Simulation summary

compound & symmetry & case & functional & result & experiment \\
\hline
Si$_{4}$C & I4$_{1}$/amd, tetragonal & silicon-site germanium (next to 2 C), 1 in 40 & DFT (LDA) & DOS within ~0.4 eV of E$_{F}$ 0.113 states/eV per atom & - \\
W2B & I4/mcm & Al substituting for B, 1 in 8 & v2-sregTM & DOS within ~0.4 eV of E$_{F}$ 0.542 states/eV per atom & - \\
intermetallic Ag$_{12}$CuAu & Cmmm, orthorhombic & - & PET-OMat-S (machine-learned potential) & shear sound speed (polycrystalline) 1.452 km/s; Debye temperature (elastic) 188.5 K & - \\
A15 AuTa$_{3}$ & Pm$\bar{3}$n, cubic & gold-site tin, 1 in 16 & DFT-PBEsol & DOS within ~0.4 eV of E$_{F}$ 1.075 states/eV per atom & - \\
rock-salt barium oxide & Fm$\bar{3}$m, cubic & oxygen-site silicon, 12.5% Si & r2SCAN+D3(BJ)-ATM & calculated largest gap near E$_{F}$ 0.414 eV; calculated electronic gap between occupied and empty levels 0.000 eV & undoped BaO (rocksalt, Fm-3m): band gap 4.0 eV \\
PtSi$_{3}$P$_{2}$ & P1, triclinic & silicon-site gallium (site 3 of 6), 1 in 24 & DFT-PBEsol & calculated largest gap near E$_{F}$ 0.351 eV; calculated electronic gap between occupied and empty levels 0.000 eV & - \\
FeSi-type AlPt & - & aluminum-site magnesium, 1 in 16 & DFT-r2SCAN & substitution energy E$_{sub}$ 0.78 eV & - \\
Ag2Cu7 & C2/m & (100) surface, 5.2 Å film & DFT-HSE06 & DOS within ~0.2 eV of E$_{F}$ 0.240 states/eV per atom & - \\